{"formula": "TiMoN2", "sg": "Pmmn", "case": "S in dilute solid solution", "xc": "r2SCAN", "heat of solution of S on N's site [eV]": 2.21, "heat of solution of S on N's site at saturation [eV]": 3.67, "change of volume by one atom of S on N's site [Å³]": 10.2}
{"formula": "Nd2ScSi2(100)", "sg": "P4/mbm", "xc": "r2SCAN", "surface energy [J/m²]": 1.28}
{"formula": "Pt15AlSn4", "sg": "P4/mmm", "case": "(115) surface", "xc": "r2SCAN", "adsorption energy of H by r2SCAN [eV]": -0.75, "adsorption energy of OH by r2SCAN [eV]": -0.30, "adsorption energy of H less that of OH by r2SCAN [eV]": -0.45}
{"formula": "CaGeO3 garnet(001)", "xc": "r2SCAN", "remark": "may be polar", "surface energy [J/m²]": 1.38}
{"formula": "Zn2SnGeP4", "sg": "I-4", "xc": "HSE06", "energy of formation [eV per atom]": -0.27}
{"formula": "TiVGeC", "sg": "P-3m1", "case": "(10-10) surface", "xc": "the study of adsorption in BEEF-vdW (on RPBE's structures)", "spread of the adsorption energy of H over BEEF-vdW's ensemble [eV]": 0.14, "spread of the adsorption energy of OH over BEEF-vdW's ensemble [eV]": 0.25, "spread of the adsorption energy of H less that of OH over BEEF-vdW's ensemble [eV]": 0.15}
{"formula": "CaNiIn2(010)", "sg": "Cmcm", "xc": "r2SCAN", "remark": "on (010), with the saddle 0.37 eV below the gas", "barrier to splitting gaseous H2O in r2SCAN [eV]": 0.00}
{"formula": "HfPd5", "sg": "Cmmm", "xc": "r2SCAN+rVV10", "bulk modulus [GPa]": 195}
{"formula": "BaZn2Sb2(011)", "sg": "Pnma", "xc": "r2SCAN+rVV10", "surface energy [J/m²]": 0.68}
{"formula": "Li3Cd3Sn", "sg": "P63/m", "xc": "RPBE", "adsorption energy of O less that of OH by RPBE [eV]": 0.45}
{"formula": "NaBC", "sg": "P6_3/mmc", "xc": "r2SCAN", "density [g/cm³]": 2.68, "energy above competing phases [meV/atom]": 24, "cohesive energy [eV/atom]": 5.08}
{"formula": "Mo3Al2N(100)", "sg": "P4_132", "xc": "r2SCAN", "surface energy [J/m²]": 2.11}
{"formula": "Mn5GeSi2", "sg": "Amm2", "case": "interstitial Ga", "xc": "r2SCAN", "binding energy of one added Ga atom [eV]": -1.27, "volume that one added Ga atom takes up [Å³]": 11.5, "change of the cell's net moment with one Ga atom added [μB]": -1.48}
{"formula": "kalicinite (KHCO3)", "xc": "r2SCAN+rVV10", "bulk modulus [GPa]": 30}
{"formula": "Ti2CdC MAX phase(0001)", "xc": "r2SCAN", "surface energy [J/m²]": 1.60}
{"formula": "Ba3GeO5", "sg": "I4/mcm", "xc": "r2SCAN", "depth of the self-trapped hole's level [eV]": 1.36, "hole self-trapping energy [eV]": 0.57, "depth of the level of a hole self-trapped on O [eV]": 1.36}
{"formula": "ScTeSe", "sg": "P-1", "xc": "r2SCAN+rVV10", "density [g/cm³]": 5.42, "energy above competing phases [meV/atom]": 95, "cohesive energy [eV/atom]": 4.54}
{"formula": "Zn16SnSi7O40", "sg": "Cm", "xc": "r2SCAN", "net moment [μB per atom]": 0.00}
{"formula": "TiW2O8", "sg": "C2/c", "xc": "HSE06", "least vertical distance from the electrons' band to the next, near its edge, in HSE06, up to 5 eV [eV]": 0.09}
{"formula": "Zr7N8", "sg": "P-1", "xc": "r2SCAN", "density [g/cm³]": 6.57, "energy above competing phases [meV/atom]": 3, "cohesive energy [eV/atom]": 7.09, "states at Fermi level [per eV per atom]": 0.23}
{"formula": "LiPd2Al(331)", "sg": "Fm-3m", "xc": "r2SCAN", "surface energy [J/m²]": 1.37}
{"formula": "Gd2ZrN3", "sg": "P-3m1", "xc": "r2SCAN", "remark": "the magnetic order is undecided", "largest atomic moment [μB]": 6.91, "magnetisation [T]": 0.00, "size of the spin polarisation at Fermi level [%]": 0.00, "lead of parallel spins over the best other order [meV per magnetic atom]": -1}
{"formula": "GSAG (Gd3Sc2Al3O12)", "xc": "HSE06", "calculated least direct gap [eV]": 5.89}
{"formula": "Mg5Ag3(001)", "sg": "I4/mcm", "xc": "r2SCAN", "work function [eV]": 3.68}
{"formula": "Ba24Te15SO72", "sg": "P3m1", "xc": "r2SCAN", "energy of formation [eV per atom]": -2.17}
{"formula": "Sr2NbMoO6", "sg": "C2/m", "case": "no spin", "xc": "r2SCAN+rVV10", "calculated band gap [eV]": 0.00}
{"formula": "Sr2InTaO6", "sg": "I4/m", "xc": "r2SCAN", "energy of formation [eV per atom]": -2.97}
{"formula": "Ruddlesden–Popper Sr4Ti3O10", "case": "Cs_Sr defect", "xc": "r2SCAN, against HSE06's band edges", "defect's donor level, below the conduction-band bottom [eV]": 2.38, "defect's acceptor level, above the valence-band top [eV]": 0.98, "defect's deepest level, from the nearer band edge [eV]": 0.98, "peak of the defect's emission [eV]": 1.32, "defect's classical barrier to capture [eV]": 0.33}
{"formula": "β-Ga2Se3", "sg": "Cc", "case": "Cl_i defect", "xc": "r2SCAN", "binding energy of one added Cl atom [eV]": -1.43, "change of the cell's net moment with one Cl atom added [μB]": 1}
{"formula": "YNiIn2", "sg": "Cmcm", "xc": "r2SCAN", "density [g/cm³]": 7.61, "energy above competing phases [meV/atom]": -23, "cohesive energy [eV/atom]": 3.93, "states at Fermi level [per eV per atom]": 0.41}
{"formula": "CsBiZnTe3", "sg": "Cmcm", "xc": "r2SCAN+rVV10", "bulk modulus [GPa]": 22}
{"formula": "Ba2P2Se6", "sg": "P21/c", "case": "neutral Ba vacancy", "xc": "r2SCAN", "change of the net moment by a vacancy [μB]": 1.79}